Simulation summary

Task: estimate the GGA-PBE result for Mg1 O3 Zn2 [C2, #5] (C2-ordered, unlike-pair fraction 50%).
Answer: energy relative to the C2 order with 56% unlike pairs 0.809 meV/atom